Calculated properties

r2SCAN+rVV10//rev-vdW-DF2 predicts that solid Ga(C5H10NOS)3 (C5H10NOS has SMILES CCN(CC)C(=O)[S-]) (molecular crystal, space group P-1, Z = 2 in the primitive cell, hypothetical structure based on the In analogue) (remark: the same calculation in rev-vdW-DF2 missed its lab check on differences between like compounds) has a static-lattice sublimation energy of 178.2 kJ mol⁻¹ and an approximate solid-to-gas enthalpy change at 298 K (static energy change − 2RT) of 173.3 kJ mol⁻¹. r2SCAN+rVV10//rev-vdW-DF2 gives the sublimation Ir2(C3H3N2)2(CO)4(s) → Ir2(C3H3N2)2(CO)4(g) (C3H3N2 has SMILES c1cn[n-]c1) (molecular crystal, space group Pnma, 4 formula units per primitive cell, hypothetical packing copied from the Rh analogue) (remark: the same calculation in rev-vdW-DF2 missed its lab check on differences between like compounds) a static-lattice sublimation energy of 129.8 kJ mol⁻¹ and an approximate solid-to-gas enthalpy change at 298 K (static energy change − 2RT) of 124.9 kJ mol⁻¹. rev-vdW-DF2 predicts that the sublimation Al2(C5H8N3)2(Me)4(s) → Al2(C5H8N3)2(Me)4(g) (C5H8N3 has SMILES C1CN2CC[N-]C2=N1) (disordered molecular crystal modeled as ordered, space group P-1, 2 formula units in the primitive cell) (remark: this method missed its lab check on differences between like compounds; this functional's sublimation energies depend on the pseudopotentials) has a static-lattice sublimation energy of 152.9 kJ mol⁻¹, an approximate solid-to-gas enthalpy change at 298 K (static energy change − 2RT) of 148.0 kJ mol⁻¹, a ΔE (crystal → unrelaxed gas-phase molecules) of 161.9 kJ mol⁻¹ and a ΔE_relax (isolated molecule, crystal geometry → optimized geometry) of -8.9 kJ mol⁻¹. rev-vdW-DF2 predicts that the sublimation Zn2(C6H14NO)2(Et)2(s) → Zn2(C6H14NO)2(Et)2(g) (C6H14NO has SMILES CC([O-])CCN(C)C) (molecular crystal, space group P-1, Z = 2 in the primitive cell) (remark: this method missed its lab check on differences between like compounds; the volume may be wrong, to judge by measurements; this functional's sublimation energies depend on the pseudopotentials) has a static-lattice sublimation energy of 138.4 kJ mol⁻¹, a subl. enthalpy (298 K) of 134.6 kJ mol⁻¹, a ΔE (crystal → unrelaxed gas-phase molecules) of 143.1 kJ mol⁻¹ and a ΔE_relax (isolated molecule, crystal geometry → optimized geometry) of -4.7 kJ mol⁻¹.